Computed values

formula	space group	system	theory	remark	result
a-SiO2 terminated by OH at an areal density of 4.1 nm⁻²	-	band of the antisymmetric Si-O stretch of OH bonded to Si (mixed with the bend of OH bonded to Si; motion of the slab's own bonds; one mode per cell) at the reacting site before the step O-H* + SiMe3Cl → O-SiMe3* + HCl, 1.5 nm² cell	r2SCAN+rVV10	such values missed their lab check in r2SCAN+rVV10; one small patch, and a learned potential made the glass	harmonic frequency 1026 1/cm; harmonic wavenumber with deuterium substituted for hydrogen 1006 1/cm
aqueous cleavage of the Si-Si bond of SiH(OH)-SiH2 in the ring SiH(OH)(SiH2)3 (a cluster model of amorphous silicon) by HF	-	3 further explicit waters, etchant at 1 mol/L, associative path	ωB97M-V/SMD//B3LYP-D4	this method missed its lab check	ΔG‡(25 °C, largest rise from reactants or any earlier minimum) 54.6 kJ mol⁻¹; log10 of the Eyring rate constant per bond (s⁻¹) at 25 °C and 1 M etchant 3.2; Eyring log(k2/M⁻¹ s⁻¹) per bond at 25 °C and infinite dilution 3.2
NH2/OH/NH-terminated amorphous Si2N2O (1.7, 3.4 and 3.4 groups/nm², respectively)	-	reaction N-H* + SnCl4 → N-SnCl3* + HCl, 1.18 nm² cell, gas at 10 Pa	transition-state theory on rev-vdW-DF2//r2SCAN+rVV10	this method missed its lab check on sticking probabilities; a higher saddle may lie on the way; an upper limit; its edge-sharing tetrahedra may be unusually reactive; one patch of a glass that a learned potential made; the slab has a lower form	log10 of the net turnover frequency in s⁻¹ at 150 °C, neglecting competing reactions 0.8; log10 of the net turnover frequency in s⁻¹ at 250 °C, neglecting competing reactions 0.9; log10 of the net turnover frequency in s⁻¹ at 350 °C, neglecting competing reactions 0.7; log10 of the net turnover frequency in s⁻¹ at 450 °C, neglecting competing reactions 0.5
Ru(0001)-(2×2) with 0.25 ML of O in hcp sites	-	F atom (bonded to H, and to Ru of the surface; donating an H bond to O) of intact adsorbed HF, coverage 0.99 per nm²	RPBE ΔSCF on r2SCAN+rVV10 geometries	its lab check passed, but had no case like this	F 1s binding energy (referenced to the Fermi level, calibrated to one measured line) 686.36 eV
Mo	Im-3m	free-standing 3 nm thick (111) film, 33 atomic layers	r2SCAN meta-GGA	this method missed its lab check on elements' work functions	work function Φ 4.01 eV
Pbcn-Hf0.5Zr0.5O2 containing 6.25 at.% La (cation basis) and 3.12 at.% F (anion basis)	-	stress-free, one quasi-random Hf15Zr15La2O62F2 cell	r2SCAN+rVV10	-	V per cation 37.23 Å3
NH2/NH-terminated β-Si3N4(0001) with 6.0 NH2 nm⁻² and 6.0 NH nm⁻²	-	Cl atom (in Cl2H2HfN; bonded to Hf; accepting an H bond from N; one of 2 alike) of the adsorbed product of the step N-HfCl3* + NH3 → N-HfCl2(NH2)* + HCl (earlier: HfCl4 binds at N-H and loses Cl as HCl), coverage 0.67 per nm²	r2SCAN+rVV10	the product may have lower forms	Cl-Hf bond distance 2.54 Å; H···A hydrogen-bond length (accepted from N) 2.30 Å; z coordinate relative to the highest non-hydrogen atom of the slab without adsorbate 2.5 Å
Cu3Au-type HfIr3	-	-	RPBE + Boltzmann transport with electron-phonon scattering	the same calculation in r2SCAN missed its lab check on Hall coefficients for a constant mean free path	initial slope dρ_H/dB of the ordinary Hall resistivity at 295 K (negative if electron-like) 3.92 ×10⁻¹⁰ m³/C; lattice-scattering-limited Hall mobility at 295 K 31 cm2/V·s
extra Zn atom in OSG (SiCOH) in which one quarter of the bridges are CH2	-	charge +1, mean over cells' lowest sites	r2SCAN meta-GGA	the glass is a bond-switching model	net atomic charge of Zn from Bader analysis 0.79 e; N↑ − N↓ 1 μ_B
(10-14) facet of MgCl2	-	reaction Mg(OiPr)2* → Mg vacancy + Mg(OiPr)2(g) at a top Mg atom (originally bonded to 5 Cl), 1.56 nm² cell	ωB97M-V//r2SCAN+rVV10	not checked against measurements	E_des of the etch product 4.55 eV
clean monoclinic ZrO2(-111) surface	-	Cl atom (in Cl2Hf; bonded to Hf) of the adsorbed product of the step HfCl3* → HfCl2* + Cl* (earlier: HfCl4 dissociates at its bond to Cl), coverage 0.75 per nm²	PBEsol ΔSCF on r2SCAN+rVV10 geometries	not checked against measurements; the product may have lower forms	Cl 2p3/2 binding energy shift relative to Cl bonded to Hf in gas-phase HfCl4 -2.11 eV
the aqueous cleavage of the Si-H bond of Si(OSiH3)(SiH3)(OH)-H (a cluster model of silicon with oxygen) by F⁻	-	3 further explicit waters, etchant at 1 mol/L, associative path	PBE0-D3(BJ)/SMD//B3LYP-D4	this method missed its lab check	ΔG‡(25 °C, largest rise from reactants or any earlier minimum) 61.9 kJ mol⁻¹; log10 of the Eyring rate constant per bond (s⁻¹) at 25 °C and 1 M etchant 1.9
InGaZnO4	P2/m	W on In's site next to interstitial O, Ga and Zn ordered in rows, charge +3, on the In site with 6 O at 2.17 to 2.23 Å and the O site with 1 Ga at 1.94 Å and 3 In at 2.21 to 2.23 Å, atom: In with 7 O at 2.13 to 2.63 Å, 3.4 Å from the defect	r2SCAN ΔSCF	such values missed their lab check, which had only other elements	In 3d core-level shift relative to the same site in the perfect crystal 1.12 eV; In 3d core-level binding energy shift relative to the average over In sites in the perfect crystal 1.09 eV; initial-state term of ΔEB(In 3d) (defective minus perfect crystal, same site) 1.17 eV; final-state term of the In 3d CLS (referenced to the equivalent site in the defect-free bulk) -0.05 eV
tetragonal Sc2Ni2In	P4/mbm	r2SCAN structure	r2SCAN meta-GGA	-	mean Fermi velocity vF 4.35 ×10⁵ m/s
AlB2-type yttrium diboride	P6/mmm	r2SCAN structure	LAK	-	mean Fermi velocity vF 6.87 ×10⁵ m/s
B-tantalum(V) oxide	-	Fe interstitial	DD-RSH-CAM	a lower state may be missing; a further charge may be stable; this method missed its lab check	lowest charge state that is stable 0.00 e
gaseous TeH(iPr)	-	name: hydrido(isopropyl)tellurium	ωB97M-V//ωB97X-D3(BJ)	-	Te 5p character of the orbital vacated on vertical ionization 97 %; RMS radius of the vertically ionized orbital 1.6 Å
a free-standing (011) film of 8 cation layers cut from polar orthorhombic (Pca21) Hf0.5Zr0.5O2	-	polar axis c, Hf and Zr in alternate planes, with 2 H2O taken up on each face per 37 Å² cell	r2SCAN on r2SCAN+rVV10 geometries	not checked against measurements; it may have no barrier to the lower form; sensitive to the arrangement of H; only metastable	E_vac at the face with positive polarisation charge referenced to E_vac at the face with negative polarisation charge -2.14 eV
Cu(P(CH3)3) adsorbed on Al-terminated θ-CuAl2(001)	-	-	r2SCAN+rVV10//rev-vdW-DF2	the same calculation in rev-vdW-DF2 missed its lab check	formation energy relative to Cu(s), CH4(g), PH3(g) and H2(g) 0.09 eV
Ni-site Co in the Σ5 (310)/[001] symmetric tilt GB of NiAl with the CsCl structure	-	1.29 solute atoms per nm²	PBEsol + Landauer transport	the same calculation in r2SCAN missed its lab check on pure metals' clean boundaries; the solute hardly binds there; the solute's site lies off the boundary plane; what a magnetic solute adds depends strongly on the functional; the functionals differ on the solute's moment; may not be converged; its magnetic state is unsure	spin-resolved specific resistance (spin up) 1.22 fΩ m²; specific resistance of the spin-down channel 1.22 fΩ m²
a Si dangling bond (backed by three Si) near the interface of Al2O3 on Si(001)	-	0.5 Å into the Si from interface 2, the lower (001) face of Si against Al2O3, total charge 0, reaction: Si• + HF → Si-F + H	RPBE	one path at one site in one model; the released atom ends up bonded, not free; an end point may not be fully relaxed; the path dips below its end; the products have a lower arrangement; not checked against measurements	final-state energy relative to the isolated neutral dangling bond and gas-phase HF -0.20 eV
tetragonal (P42/nmc) HfO2 with V on 12.5% of the cation sites and compensating vacancies on 3.12% of the cation sites	-	stress-free, one quasi-random Hf27V4O64 cell	HSE06 hybrid DFT	the same calculation in r2SCAN+rVV10 missed its lab check; the tetragonal cell is distorted, and is tetragonal only on average	average clamped static dielectric constant 28.4; smallest principal component of the clamped static dielectric tensor 20.2; intermediate principal static dielectric constant (strain-clamped) 28.0; highest principal static k value at fixed strain 36.9
the gas-phase reaction MgCp(NHtBu) → MgCp + NHtBu	-	-	ωB97M-V//PBE0-D3(BJ)	not checked against measurements	bond dissociation enthalpy (BDE) at 298 K 331.2 kJ mol⁻¹; reaction Gibbs energy, ΔrG, at T = 298 K and p = 1 bar 283 kJ mol⁻¹; reaction Gibbs energy, ΔrG, at T = 500 K and p = 1 bar 247 kJ mol⁻¹; reaction Gibbs energy, ΔrG, at T = 700 K and p = 1 bar 211 kJ mol⁻¹
bare W(110) surface	-	reaction HfCp(NMe2)3 → C11H22HfN3* + H* (by C-H scission; HfCp(NMe2)3 = (cyclopentadienyl)tris(dimethylamido)hafnium) at a full inhibitor layer of HCOOH (bound by HCOOH → CHO2* + ½ H2; 7.4 per nm²), less one molecule per cell,, 1.48 nm² cell, gas at 10 Pa	transition-state theory on r2SCAN+rVV10	not checked against measurements; a product has no bond to the surface, and might desorb; with estimated vibrations	lg(k_rev/s⁻¹), T = 250 °C 10.5
Si0.5Ge0.5(100)-(2×1), with one Cl on each dimer atom	-	etch step (*Ge)(*GeCl)(*Si)SiCl → the surface without it + SiCl2(g) (SiCl2 leaving, with its neighbour's Cl), 1.22 nm² cell	HSE06-D3(BJ)//r2SCAN+rVV10	r2SCAN+rVV10 missed its lab check on barriers; a lower path may exist; for the first to leave a perfect terrace; one random arrangement of the alloy; other bonds change too; the products lie above the transition state; the saddle covers only part of the step	maximum energy climb along the path through desorption, from any state to a later one 4.55 eV
an O vacancy near the interface of Al2O3 on Al0.25Ga0.75N(0001)	-	0.8 Å into the amorphous Al2O3 from interface 1, the Ga face, (0001), of Al0.25Ga0.75N against Al2O3, total charge +2, reaction: H in the O vacancy + H on a nearby anion → the vacancy + H2	HSE06 hybrid DFT	one path at one site in one model; not checked against measurements	forward barrier height 1.19 eV; reverse activation energy 0.12 eV; ΔE_rxn 1.07 eV
wurtzite BeO	P63mc	interstitial Si	r2SCAN with HSE06 band edges	a lower state may be missing; an unsure finite-size correction; the host's gap may be too narrow	(4+/2+) thermodynamic transition level above the valence band edge 3.85 eV; (4+/2+) thermodynamic transition level below the conduction band edge 5.72 eV; (2+/0) thermodynamic transition level above the valence band edge 6.26 eV; (2+/0) thermodynamic transition level below the conduction band edge 3.30 eV
Ga-Zn-O in the amorphous phase (Ga:Zn at. ratio 1:1)	-	Ga atom (neighbours O at 1.78, 1.83, 1.84 and 1.87 Å; nearest metal Ga at 3.00 Å; 4.94 Å from the defect) at an O vacancy holding one H (charge 0; as H on metal; the missing O was bonded to 2 Ga and 2 Zn; nearest metals Zn at 1.9 Å, Ga at 2.1 Å, Ga at 2.1 Å, Zn at 2.3 Å and Zn at 3.2 Å)	HSE06 on r2SCAN geometries	a learned potential made the glass; this form is never the stable one in HSE06	site-projected s spin magnetisation (PAW sphere) -0.002 electrons; p-electron spin moment of the atom within its PAW sphere -0.003 electrons; d-orbital spin population in the atom's PAW sphere 0.000 electrons
the gas-phase dissociative electron attachment e⁻ + InMe2(dmp) → InMe(dmp) + CH3⁻	-	dmp: 3-dimethylaminopropyl	B2GP-PLYP-D3(BJ)//ωB97X-D3(BJ)	not checked against measurements	thermochemical threshold Eth(0 K) 2.81 eV
tetragonal dihafnium silicide	I4/mcm	Cl at the Si position	r2SCAN meta-GGA	-	relaxation volume V_rel calculated with a supercell of 192 lattice sites -0.4 Å3; minimum interatomic distance between the defect atom and Si 2.78 Å
one Re atom on free-standing monolayer 1H-MoS2 with two neighbouring S vacancies in the upper face	-	-	rev-vdW-DF2 on r2SCAN+rVV10 geometries	the same calculation in r2SCAN+rVV10 missed its lab check; a lower state that displaces an atom of the sheet isn't counted	most favourable site energy, adatom on the perfect sheet taken as zero -3.35 eV
Zn at the Σ13 (320)[001] symmetric tilt grain boundary in fcc Cu	-	1.45 solute atoms per nm²	RPBE	the same calculation in r2SCAN missed its lab check	min. E_seg, E(most stable segregation site) − E(most stable site in bulk Cu) -0.16 eV